Computed values

At the r²SCAN-D4/SMD//B3LYP-D4 level, the cleavage of the Si–O bond by H3PO4 in water for the SiF3-OSi(OH)3 cluster model of SiO2 (2 further explicit waters, etchant at 1 mol/L, associative path) (remark: this method missed its lab check; the change with temperature is unreliable; a lower path may exist) shows a log10 of the reaction rate per bond in 1/s from the Eyring equation at 80 °C with 1 M etchant of 5.5 and a log10 of the reaction rate per bond in 1/s from the Eyring equation at 160 °C with 1 M etchant of 4.7.
According to BEEF-vdW on rev-vdW-DF2 geometries, an ordered monolayer of the alkyne C20H38 (R-C≡CH → RCC* + ½ H2, R = octadecyl) on bare RuAl(110) (3.99 molecules per nm², 1 per cell) (remark: not checked against measurements; r2SCAN+rVV10's magnetism here may be an artefact) has a per-molecule reaction energy ΔE_r (from the uncoated surface and gaseous reactant, ΔE_r < 0 favorable) of -2.83 eV and a work function Φ of the uncoated substrate of 4.91 eV.
According to rev-vdW-DF2, Ru(dmpd)2 adsorbed on Ru(10-15) precovered with 5.9 O per nm² (1.69 nm² cell, dmpd: 2,4-dimethylpentadienyl) (remark: this method missed its lab check on clean surfaces; the layer rearranges into a higher form than its reference, and a lower one may exist; the search may have missed a lower arrangement of the layer) has an energy of adsorption (negative = exothermic) of -2.76 eV.
At the RPBE//rev-vdW-DF2 level, CHCCHCCF2* on Al/Cu-terminated θ-CuAl2(101) (remark: the same calculation in rev-vdW-DF2 missed its lab check) shows an energy of adsorption (negative = exothermic) of -1.79 eV and a ΔE_f (vs. CH4(g), HF(g), H2(g)) of 9.91 eV.
According to RPBE, substitutional W on the Mo site next to substitutional N on the S site (WMo–NS) in 2H-MoS2 (P63/mmc, No. 194) (2H polytype, at the measured lattice, charge 0, Cs symmetry, local vibrational mode: the 3rd highest of 3) has a wave number within the harmonic approximation of 537 cm⁻¹.
At the PBEsol on rescaled r²SCAN geometries level, cleavage on the (0001) plane of MoSi2 (P6222) (C40 structure, cut between atomic planes 2.19 Å apart, with Mo and Si outermost on both sides) (remark: not checked against measurements; treated as a metal, though r2SCAN gives it a small gap) shows a relaxed cleavage energy (sum over both faces, 1×1 cell) of 4.57 J m⁻², an ideal work of separation W_sep to create two unrelaxed surfaces of 4.95 J m⁻² and a σ_max of the rigid traction–separation curve (estimated at the r²SCAN peak position) of 36.7 GPa.
According to DD-PBE0 on HSE06 geometries, substitutional Hg on the Sn site (HgSn) in rutile SnO2 (P42/mnm, No. 136) (charge 0, spin 1, about D2h symmetry, nucleus: Sn with 6 O at 2.06 to 2.07 Å, 5.73 Å from the atom with the most spin, mean of 8 alike) (remark: the isotropic part lacks core polarization) has a ¹¹⁹Sn isotropic hyperfine parameter of 7.18 MHz and an axial component b of the tin-119 hyperfine tensor (A∥ = A_iso + 2b) of -0.18 MHz.
According to HISS, oxygen vacancy near the HfO2/GaAs(110) interface (5.4 Å into the amorphous HfO2 from interface 1, the upper (110) face of GaAs against HfO2, at a site bonded to 3 Hf) (remark: one site in one model; shallow levels aren't counted; a lower structure may be missing) has a most stable defect charge state with the Fermi energy at the valence-band maximum of GaAs of 2 e and a stable charge state for the Fermi level at the GaAs conduction band minimum of 0.00 e.